Computed values

With SG4, we obtain for monoclinic Cu-Au-Ag-Zn compound Cu$_{3}$AuAg$_{2}$Zn$_{8}$ (Pm, no. 6) (remark: doubtful: it includes the strain energy of another functional's geometry) an energy of mixing from Au2AgZn4 and Cu2AgZn4 in the R-3m structure of 19.94 meV/atom. Calculations on monoclinic Cu-Au-Ag-Zn compound CuAu$_{3}$Ag$_{2}$Zn$_{8}$ (Pm, no. 6) with r2SCAN (remark: doubtful: the cells may differ in a second way, such as a distortion that only some of them made, so their differences needn't come from the stated change) yield an energy of mixing from Au2AgZn4 and Cu2AgZn4 in the R-3m structure of 7.839 meV/atom.